{"formula": "Sc8C2O", "sg": "C2/m", "case": "(110) slab, 11.2 Å thick", "xc": "DFT (PBEsol)", "γ_surf [J/m2]": 1.50}
{"formula": "HoB12", "sg": "Fm-3m", "case": "(001) slab, 3.7 Å thick", "xc": "DFT (r2SCAN)", "remark": "doubtful", "γ_surf [J/m2]": 3.84}
{"formula": "ordered Cd0.2Zn0.8S0.6Te0.4", "sg": "Imm2", "case": "(010) slab, 8.1 Å thick", "xc": "DFT (r2SCAN)", "γ_surf [J/m2]": 0.36}
{"formula": "RhAs", "sg": "Pnma", "case": "(100) slab, 11.2 Å thick", "xc": "DFT-LDA", "remark": "doubtful: it includes the strain energy of another functional's geometry", "γ_surf [J/m2]": 1.93}
{"formula": "NiCu3Al", "sg": "R3m", "case": "(11-20) surface, 5.2 Å film", "xc": "SevenNet-l3i5 (machine-learned potential)", "γ_surf [J/m2]": 1.64}
{"formula": "Ca2Ni2Ga3", "sg": "C2/m", "case": "(100) slab, 8.9 Å thick", "xc": "SG4", "remark": "doubtful: it includes the strain energy of another functional's geometry", "γ_surf [J/m2]": 1.14}
{"formula": "PrIrGe", "sg": "Pnma", "case": "(010) surface, 4.4 Å film", "xc": "DFT (PBEsol)", "γ_surf [J/m2]": 1.23}
{"formula": "Sc5Ru4Rh", "sg": "P4/mmm", "case": "(110) slab, 4.5 Å thick", "xc": "optB88-vdW", "remark": "doubtful: it includes the strain energy of another functional's geometry", "γ_surf [J/m2]": 1.98}
{"formula": "CuSn2", "sg": "Pnma", "case": "(100) slab, 8.0 Å thick", "xc": "PET-OMAD-S (machine-learned potential)", "γ_surf [J/m2]": 0.64}
{"formula": "Cu8GaAl2", "sg": "P-1", "case": "(100) slab, 7.1 Å thick", "xc": "DFT (PBEsol)", "γ_surf [J/m2]": 1.82}
{"formula": "Ba6PtNi", "sg": "P-31c", "case": "(10-10) surface, 13.2 Å film", "xc": "hybrid DFT (HSE06)", "remark": "doubtful: it includes the strain energy of another functional's geometry", "γ_surf [J/m2]": 0.38}
{"formula": "ordered HgS0.4Te0.6", "sg": "I-4m2", "case": "(100) slab, 6.7 Å thick", "xc": "DFT (PBEsol)", "remark": "doubtful: the cell's symmetry or starting geometry may have kept it from a lower structure", "γ_surf [J/m2]": 0.20}
{"formula": "LaGa3", "sg": "C2/m", "case": "(001) surface, 13.9 Å film", "xc": "DFT-LDA", "remark": "doubtful: it includes the strain energy of another functional's geometry", "γ_surf [J/m2]": 1.20}
{"formula": "La2ScTe2S2", "sg": "I4/mmm", "case": "(100) slab, 7.2 Å thick", "xc": "r²SCAN+D3(BJ)-ATM", "γ_surf [J/m2]": 0.72}
{"formula": "CaCuBi", "sg": "Pnma", "case": "(010) surface, 11.5 Å film", "xc": "HISS", "remark": "doubtful: it includes the strain energy of another functional's geometry", "γ_surf [J/m2]": 0.70}
{"formula": "Ru2CoAg", "sg": "P3m1", "case": "(11-20) slab, 4.0 Å thick", "xc": "MACE-MPA-0 (machine-learned potential)", "γ_surf [J/m2]": 1.99}
{"formula": "SrIrCuZn", "sg": "R3m", "case": "(11-20) slab, 10.7 Å thick", "xc": "r²SCAN+SOC", "γ_surf [J/m2]": 1.15}
{"formula": "BaNiSb", "sg": "P213", "case": "(001) slab, 6.8 Å thick", "xc": "MACE-MPA-0 (machine-learned potential)", "γ_surf [J/m2]": 0.58}
{"formula": "ReAl12", "sg": "Im-3", "case": "(001) slab, 3.7 Å thick", "xc": "hybrid DFT (HSE06)", "remark": "doubtful: it includes the strain energy of another functional's geometry", "γ_surf [J/m2]": 1.36}
{"formula": "Ba2NiO4", "sg": "I4/mmm", "case": "(001) surface, 12.9 Å film", "xc": "DFT (PBEsol)", "γ_surf [J/m2]": 0.29}
{"formula": "YPo", "sg": "Fm-3m", "case": "(10-10) slab, 3.8 Å thick", "xc": "DFT (r2SCAN)", "γ_surf [J/m2]": 0.61}
{"formula": "Ca2Rh", "sg": "Fm-3m", "case": "(111) surface, 7.9 Å film", "xc": "HSEsol", "remark": "doubtful: it includes the strain energy of another functional's geometry", "γ_surf [J/m2]": 0.59}
{"formula": "LaPtPdAl2", "sg": "P4/nmm", "case": "(100) surface, 8.7 Å film", "xc": "hybrid DFT (HSE06)", "remark": "doubtful: it includes the strain energy of another functional's geometry", "γ_surf [J/m2]": 1.28}
{"formula": "La3AuGa3Ge2", "sg": "P-62m", "case": "(10-10) slab, 6.3 Å thick", "xc": "vdW-DF2", "remark": "doubtful: it includes the strain energy of another functional's geometry", "γ_surf [J/m2]": 0.66}
{"formula": "Ca2ScPd3", "sg": "P4/mmm", "case": "(101) surface, 9.6 Å film", "xc": "DFT (r2SCAN)", "γ_surf [J/m2]": 1.25}
{"formula": "Co2AgAl", "sg": "P-6m2", "case": "(11-20) surface, 8.0 Å film", "xc": "HISS", "remark": "doubtful: it includes the strain energy of another functional's geometry", "γ_surf [J/m2]": 1.46}
{"formula": "ThAu2Si2", "sg": "I4/mmm", "case": "(100) surface, 8.6 Å film", "xc": "MS0", "remark": "doubtful: it includes the strain energy of another functional's geometry", "γ_surf [J/m2]": 1.27}
{"formula": "KHSeO3", "sg": "P-1", "case": "(001) slab, 11.7 Å thick", "xc": "DFT (r2SCAN)", "γ_surf [J/m2]": 0.13}
{"formula": "PuSb", "sg": "Fm-3m", "case": "(001) slab, 15.4 Å thick", "xc": "DFT (PBEsol)", "γ_surf [J/m2]": 0.75}
{"formula": "InBP2", "sg": "P3m1", "case": "(11-20) surface, 3.6 Å film", "xc": "PBEsol+D3", "remark": "doubtful: it includes the strain energy of another functional's geometry", "γ_surf [J/m2]": 0.37}
{"formula": "Ta2VC2", "sg": "R-3m", "case": "(11-20) slab, 7.7 Å thick", "xc": "DFT (r2SCAN)", "γ_surf [J/m2]": 3.57}
{"formula": "Nb2W3Mo4", "sg": "P-3m1", "case": "(10-10) slab, 7.7 Å thick", "xc": "DFT (r2SCAN)", "γ_surf [J/m2]": 3.37}